CaCuP (P63/mmc) | r²SCAN (remark: doubtful) | electronic density of states near the Fermi level (within about 0.4 eV) 0.086 states/eV per atom
Mg3PSb (Cmme) | GGA-PBEsol | electronic density of states near the Fermi level (within about 0.4 eV) 0.214 states/eV per atom
TaW (#65) | r²SCAN | electronic density of states near the Fermi level (within about 0.4 eV) 0.720 states/eV per atom
NbMoSe4 (P-6m2), V substituting for Mo, 1 in 4 | optB88-vdW (remark: doubtful: the cells may differ in a second way, such as a distortion that only some of them made, so their differences needn't come from the stated change) | electronic density of states near the Fermi level (within about 0.4 eV) 0.510 states/eV per atom
RuNi (R-3m), neutral Ru vacancy, 32-atom cell | GGA-PBEsol | electronic density of states near the Fermi level (within about 0.4 eV) 1.461 states/eV per atom
Si2CGe (P3m1), Sb substituting for Si (3-fold site), 1 in 18 | GFN1-xTB (tight binding) | electronic density of states near the Fermi level (within about 0.4 eV) 0.105 states/eV per atom
MnNiCo2Pd12 (I4/mmm) | GGA-PBEsol | electronic density of states near the Fermi level (within about 0.4 eV) 1.276 states/eV per atom | spin polarization around the Fermi energy -40.99 % | largest local spin magnetic moment μ_spin 3.782 μB | mixing energy relative to MnCoPd6 and NiCoPd6 in the P4/mmm structure -0.711 meV atom⁻¹
C3GeSi3Sn (#156), neutral vacant silicon site (site 3 of 3), 32-atom supercell | GFN1-xTB (tight binding) | electronic density of states near the Fermi level (within about 0.4 eV) 0.239 states/eV per atom